Computed values

formula & symmetry & case & method & remark & result \\
\hline
4H-SiC & P63mc & Mg on Si's site next to interstitial C, on the quasi-cubic site of Si, net spin 0 μB at charge +2 and 1 μB at charge +1, in a metastable form at charge +1 & HISS + one-dimensional multiphonon theory with HSE06 coupling & the same atoms are lower as another defect; such values missed their lab check badly, and real capture can be far faster & σ$_p$ (direct multiphonon, 300 K, q = +1) 3.6e-19 cm² \\
c-indium sesquioxide & - & substitutional Tc on the In site (Tc$_\text{In}$), In site with 6 O ligands, mean bond length 2.19 Å, net spin moment 2 μB when the charge is +2 and 3 μB when it is +1, metastable geometry at charge +1 & HSE06 + one-dimensional multiphonon theory & other routes probably dominate; such values missed their lab check badly, and real capture can be far faster & direct NMP electron capture cross section, 300 K, charge state +2 4.8e-18 cm²; direct NMP electron capture cross section, 150 K, charge state +2 1e-17 cm²; direct NMP electron capture cross section, 450 K, charge state +2 3e-18 cm²; electron capture coefficient C$_n$ at 300 K by direct multiphonon capture, initial charge state +2 1.2e-10 cm³/s; E$_a$ of the electron capture cross section around 300 K, defect initially in charge state +2 -0.03 eV \\
carbon & Fd-3m & substitutional Pt atom (Pt$_\text{C}$), total spin moment of 3 μB in the -1 charge state and 2 μB in the -2 charge state & HSE06 + one-dimensional multiphonon theory & such values missed their lab check badly, and real capture can be far faster & direct NMP electron capture cross section, 300 K, charge state -1 2.1e-19 cm²; direct NMP electron capture cross section, 150 K, charge state -1 1.6e-20 cm²; direct NMP electron capture cross section, 450 K, charge state -1 6.4e-19 cm²; electron capture coefficient C$_n$ at 300 K by direct multiphonon capture, initial charge state -1 3.6e-12 cm³/s; E$_a$ of the electron capture cross section around 300 K, defect initially in charge state -1 0.08 eV \\
wurtzite GaN & P63mc & Ca on Ga's site next to a vacancy of Ga, net spin 1 μB at charge -1 and 2 μB at charge -2, in a metastable form at charge -2 & DD-r²SCAN + one-dimensional multiphonon theory with HSE06 coupling & one charge is never the lowest (negative U); the pair isn't bound at some charges; such values missed their lab check badly, and real capture can be far faster & direct NMP electron capture cross section, 300 K, charge state -1 7.3e-17 cm² \\
alpha-aluminium oxide & - & Ge–vacancy complex (Ge$_\text{Al}$–V$_\text{O}$), total spin moment of 0 μB in the +1 charge state and 1 μB in the 0 charge state & HSE06 + one-dimensional multiphonon theory & other routes probably dominate; depends on where the coupling is taken; such values missed their lab check badly, and real capture can be far faster & direct NMP electron capture cross section, 300 K, charge state +1 9.2e-16 cm²; direct NMP electron capture cross section, 150 K, charge state +1 1.3e-15 cm²; direct NMP electron capture cross section, 450 K, charge state +1 1e-15 cm²; electron capture coefficient C$_n$ at 300 K by direct multiphonon capture, initial charge state +1 1.7e-08 cm³/s; E$_a$ of the electron capture cross section around 300 K, defect initially in charge state +1 0.00 eV \\
beta-Si3N4 & P63/m & vacancy of N next to interstitial H, on the N site with 3 Si neighbours at a mean 1.74 Å, net spin 0 μB at charge -2 and 1 μB at charge -3 & DD-r²SCAN + one-dimensional multiphonon theory with HSE06 coupling & the repulsion is overstated; such values missed their lab check badly, and real capture can be far faster & direct NMP electron capture cross section, 300 K, charge state -2 8.6e-21 cm² \\
2H-aluminium nitride & - & substitutional As on the Al site (As$_\text{Al}$), total spin moment of 1 μB in the +1 charge state and 0 μB in the 0 charge state & r²SCAN + one-dimensional multiphonon theory with HSE06 coupling & one charge is never the lowest (negative U); one vibration describes it poorly; depends on where the coupling is taken; such values missed their lab check badly, and real capture can be far faster & σ$_p$ (direct multiphonon, 300 K, q = 0) 2.9e-17 cm² \\
rutile titanium(IV) oxide & - & substitutional Au on the Ti site (Au$_\text{Ti}$), total spin moment of 0 μB in the -1 charge state and 1 μB in the -2 charge state & r²SCAN + one-dimensional multiphonon theory with HSE06 coupling & depends on the cell's size; a lower state was found; such values missed their lab check badly, and real capture can be far faster & direct NMP electron capture cross section, 300 K, charge state -1 8.2e-15 cm² \\
monoclinic hafnium dioxide & P2$_1$/c & W–vacancy complex (W$_\text{Hf}$–V$_\text{O}$), on a 3-coordinated O (⟨O–Hf⟩ = 2.08 Å), M = 2 μB (q = +2) and 1 μB (q = +1), metastable structure at q = +2, +1 & HSE06 + one-dimensional multiphonon theory & other routes probably dominate; such values missed their lab check badly, and real capture can be far faster & direct NMP electron capture cross section, 300 K, charge state +2 1.7e-20 cm²; direct NMP electron capture cross section, 150 K, charge state +2 2.8e-21 cm²; direct NMP electron capture cross section, 450 K, charge state +2 9.2e-20 cm²; electron capture coefficient C$_n$ at 300 K by direct multiphonon capture, initial charge state +2 1.6e-13 cm³/s; E$_a$ of the electron capture cross section around 300 K, defect initially in charge state +2 0.10 eV \\
baddeleyite (zirconium oxide) & - & substitutional Ir on the Zr site (Ir$_\text{Zr}$), total spin moment of 4 μB in the +3 charge state and 3 μB in the +2 charge state & HSE06 + one-dimensional multiphonon theory & the spin is unsure; the host also self-traps holes; the repulsion is overstated; such values missed their lab check badly, and real capture can be far faster & σ$_p$ (direct multiphonon, 300 K, q = +2) 7.1e-23 cm²; σ$_p$ (direct multiphonon, 450 K, q = +2) 1.1e-21 cm²; C$_p$ (300 K, direct multiphonon capture, defect charge q = +2 before capture) 4.5e-16 cm³/s; thermal activation energy of σ$_p$ near 300 K, hole capture by the defect in charge state +2 0.19 eV \\
A-lanthanum(III) oxide & - & substitutional C on the O site (C$_\text{O}$), total spin moment of 1 μB in the -1 charge state and 0 μB in the -2 charge state & HISS + one-dimensional multiphonon theory with HSE06 coupling & other routes probably dominate; depends on where the coupling is taken; such values missed their lab check badly, and real capture can be far faster & direct NMP electron capture cross section, 300 K, charge state -1 7.3e-22 cm² \\
wurtzite zinc monoxide & - & substitutional Ir on the Zn site (Ir$_\text{Zn}$), total spin moment of 2 μB in the +1 charge state and 3 μB in the 0 charge state & HSE06 + one-dimensional multiphonon theory & a lower electronic state was found; one vibration describes it poorly; from an extrapolated curve; other routes probably dominate; such values missed their lab check badly, and real capture can be far faster & σ$_p$ (direct multiphonon, 300 K, q = 0) 3.2e-22 cm²; σ$_p$ (direct multiphonon, 150 K, q = 0) 1.3e-22 cm²; σ$_p$ (direct multiphonon, 450 K, q = 0) 9.9e-22 cm²; C$_p$ (300 K, direct multiphonon capture, defect charge q = 0 before capture) 2.8e-15 cm³/s; thermal activation energy of σ$_p$ near 300 K, hole capture by the defect in charge state 0 0.06 eV \\
cubic yttrium(III) oxide & Ia-3 & substitutional Zn on the Y site (Zn$_\text{Y}$), yttrium site having 6 oxygen neighbours, mean distance 2.28 Å, excess of spin-up over spin-down worth 0 μB at charge -1 and 1 μB at charge -2 & HSE06 + one-dimensional multiphonon theory & it has rearranged away from the named sites; one charge is never the lowest (negative U); one vibration describes it poorly; from an extrapolated curve; such values missed their lab check badly, and real capture can be far faster & direct NMP electron capture cross section, 300 K, charge state -1 1.5e-21 cm²; direct NMP electron capture cross section, 450 K, charge state -1 1.6e-19 cm²; electron capture coefficient C$_n$ at 300 K by direct multiphonon capture, initial charge state -1 2.4e-14 cm³/s; E$_a$ of the electron capture cross section around 300 K, defect initially in charge state -1 0.35 eV \\
sinoite (disilicon dinitride oxide) & - & substitutional P on the Si site (P$_\text{Si}$), N↑ − N↓ equivalent to 1 μB at q = -2 and 0 μB at q = -3, higher-lying local minimum at q = -2 & HSE06 + one-dimensional multiphonon theory & it has rearranged away from the named sites; one charge is never the lowest (negative U); other routes probably dominate; the repulsion is overstated; such values missed their lab check badly, and real capture can be far faster & direct NMP electron capture cross section, 300 K, charge state -2 6.5e-23 cm²; direct NMP electron capture cross section, 150 K, charge state -2 1.1e-24 cm²; direct NMP electron capture cross section, 450 K, charge state -2 4.1e-22 cm²; electron capture coefficient C$_n$ at 300 K by direct multiphonon capture, initial charge state -2 1.1e-15 cm³/s; E$_a$ of the electron capture cross section around 300 K, defect initially in charge state -2 0.13 eV \\
zinc blende cadmium(II) telluride & F-43m & substitutional Os on the Cd site (Os$_\text{Cd}$), total spin moment of 2 μB in the 0 charge state and 3 μB in the -1 charge state & DD-r²SCAN + one-dimensional multiphonon theory with HSE06 coupling & the spin is unsure; a lower electronic state was found; such values missed their lab check badly, and real capture can be far faster & direct NMP electron capture cross section, 300 K, charge state 0 3.1e-16 cm² \\
alpha-quartz SiO2 & P3221 & P on Si's site next to interstitial H, net spin 0 μB at charge 0 and 1 μB at charge -1 & r²SCAN + one-dimensional multiphonon theory with HSE06 coupling & one charge is never the lowest (negative U); one vibration describes it poorly; from an extrapolated curve; such values missed their lab check badly, and real capture can be far faster & direct NMP electron capture cross section, 300 K, charge state 0 3e-24 cm² \\
rutile GeO2 & P42/mnm & vacancy of Ge, net spin 2 μB at charge 0 and 1 μB at charge -1 & HSE06 + one-dimensional multiphonon theory & the same atoms are lower as another defect; such values missed their lab check badly, and real capture can be far faster & direct NMP electron capture cross section, 300 K, charge state 0 2.3e-19 cm²; direct NMP electron capture cross section, 150 K, charge state 0 2e-19 cm²; direct NMP electron capture cross section, 450 K, charge state 0 2.9e-19 cm²; electron capture coefficient C$_n$ at 300 K by direct multiphonon capture, initial charge state 0 5.2e-12 cm³/s; E$_a$ of the electron capture cross section around 300 K, defect initially in charge state 0 0.01 eV \\
diamond cubic Si & Fd-3m & interstitial C next to interstitial N, net spin 1 μB at charge 0 and 0 μB at charge -1 & DD-r²SCAN + one-dimensional multiphonon theory with HSE06 coupling & other routes probably dominate; such values missed their lab check badly, and real capture can be far faster & direct NMP electron capture cross section, 300 K, charge state 0 6.3e-16 cm² \\
zinc-blende AlAs & F-43m & interstitial H, net spin 1 μB at charge 0 and 0 μB at charge -1 & DD-r²SCAN + one-dimensional multiphonon theory with HSE06 coupling & one charge is never the lowest (negative U); from an extrapolated curve; such values missed their lab check badly, and real capture can be far faster & direct NMP electron capture cross section, 300 K, charge state 0 1e-16 cm² \\
hafnium zirconate & Pc & substitutional Ta on the Hf site (Ta$_\text{Hf}$), total spin moment of 1 μB in the -2 charge state and 0 μB in the -3 charge state & HISS + one-dimensional multiphonon theory with HSE06 coupling & one charge is never the lowest (negative U); a lower electronic state was found; such values missed their lab check badly, and real capture can be far faster & direct NMP electron capture cross section, 300 K, charge state -2 8.4e-20 cm² \\
zinc blende indium monophosphide & - & substitutional Pt on the In site (Pt$_\text{In}$), total spin moment of 2 μB in the +1 charge state and 3 μB in the 0 charge state & HISS + one-dimensional multiphonon theory with HSE06 coupling & the spin is unsure; from an extrapolated curve; such values missed their lab check badly, and real capture can be far faster & σ$_p$ (direct multiphonon, 300 K, q = 0) 1.4e-14 cm² \\
zinc-blende SiGe & F-43m & P on Si's site next to a vacancy of Ge, an ordered alloy, net spin 1 μB at charge 0 and 0 μB at charge -1 & r²SCAN + one-dimensional multiphonon theory with HSE06 coupling & the same atoms are lower as another defect; the carrier changes its orbital on the way; from an extrapolated curve; such values missed their lab check badly, and real capture can be far faster & direct NMP electron capture cross section, 300 K, charge state 0 1.7e-24 cm² \\
diamond-cubic germanium & Fd-3m & P–Sb complex (P$_\text{Ge}$–Sb$_\text{Ge}$), total spin moment of 0 μB in the +2 charge state and 1 μB in the +1 charge state & HISS + one-dimensional multiphonon theory with HSE06 coupling & one charge is never the lowest (negative U); the pair isn't bound at some charges; such values missed their lab check badly, and real capture can be far faster & σ$_p$ (direct multiphonon, 300 K, q = +1) 1.8e-18 cm² \\
gallium(III) antimonide-I & - & Sb vacancy (V$_\text{Sb}$), total spin moment of 1 μB in the 0 charge state and 0 μB in the -1 charge state & DD-r²SCAN + one-dimensional multiphonon theory with HSE06 coupling & one charge is never the lowest (negative U); the same atoms are lower as another defect; one vibration describes it poorly; from an extrapolated curve; near or past the s-wave limit, so it only shows fast capture; such values missed their lab check badly, and real capture can be far faster & σ$_p$ (direct multiphonon, 300 K, q = -1) 1.6e-13 cm² \\